Task: estimate the r2SCAN on HSE06 geometries result for O-site F complexed with Hf-site Al in ferroelectric orthorhombic HfO2 (charge -1, spin 1/2, on the O site with 3 Hf at a mean 2.10 Å, about C1 symmetry, nucleus: Hf with 6 O at 2.05 to 2.38 Å and 1 F at 2.47 Å, with the most spin) (remark: hardly checked against measurements for such a metal; this charge is never the stable one; the electron may be partly the host's own; the orbital term is left out, and may be large; the isotropic part lacks core polarization).
Answer: Hf-177 isotropic HFCC 11.6 MHz and dipolar ¹⁷⁷Hf hyperfine coupling constant T (A∥ = a_iso + 2T) 5.09 MHz